| formula | symmetry | theory | formation enthalpy [eV/atom] |
|---|---|---|---|
| Tl4CeY3Se8 | R-3m | r2SCAN+rVV10 | -1.6 |